Ba2TiOF6 (C2/m) by r²SCAN+U+rVV10 → electrons' least distance to the next band, among the states near their edge 0.06 eV, electron mass in the lightest direction 8.00 mₑ, distance from the electrons' edge to the other spin's 0.00 eV, electrons' distance to the next band at their edge 0.13 eV, holes' least distance to the next band, among the states near their edge 0.02 eV, distance from the holes' edge to the other spin's 0.00 eV
zinc-blende GaN (F-43m) by a calculation of effective masses (r²SCAN on HSE06's structure, without spin-orbit coupling) (remark: or more) → electrons' least distance to the next band, among the states near their edge 5.00 eV, electrons' distance to the next band at their edge 5.00 eV